Simulation summary

Formula	Symmetry	Functional	Volume [Å³/atom]
AgCd2GaO4	I-4	DFT-HSE06	15.0